Computed values

Within RPBE on rescaled r2SCAN geometries, a pair of substitutional magnesium (replacing copper) and interstitial carbon atoms in Cu (Fm-3m, #225) (supercell with 108 lattice sites) (remark: not checked against measurements; only an order of magnitude, with no vibrational entropy) is found to have an equilibrium log₁₀[c_pair/(c1 c2)] in dilute solution at 100 °C (c1 and c2 for unpaired atoms, all concentrations per host atom) of 2.5 and an equilibrium log₁₀[c_pair/(c1 c2)] in dilute solution at 400 °C (c1 and c2 for unpaired atoms, all concentrations per host atom) of 2.0.
A pair of substitutional manganese (replacing aluminum) and interstitial hydrogen atoms in Al (Fm-3m, #225) (supercell with 108 lattice sites) was studied in PBEsol on rescaled r2SCAN geometries (remark: not checked against measurements; takes r2SCAN's k-mesh correction, which is too large for this functional; the functionals find different magnetic states; may not be converged with the k-mesh; only an order of magnitude, with no vibrational entropy), where its equilibrium log₁₀[c_pair/(c1 c2)] in dilute solution at 100 °C (c1 and c2 for unpaired atoms, all concentrations per host atom) equals 3.6 and its equilibrium log₁₀[c_pair/(c1 c2)] in dilute solution at 400 °C (c1 and c2 for unpaired atoms, all concentrations per host atom) equals 2.3.
The N-O interstitial pair in Al2Cu (I4/mcm, #140) (modelled in a 96-site supercell of the θ phase) was studied in r2SCAN meta-GGA (remark: not checked against measurements; only an order of magnitude, with no vibrational entropy), where its equilibrium log₁₀[c_pair/(c1 c2)] in dilute solution at 100 °C (c1 and c2 for unpaired atoms, all concentrations per host atom) equals 2.8 and its equilibrium log₁₀[c_pair/(c1 c2)] in dilute solution at 400 °C (c1 and c2 for unpaired atoms, all concentrations per host atom) equals 1.9.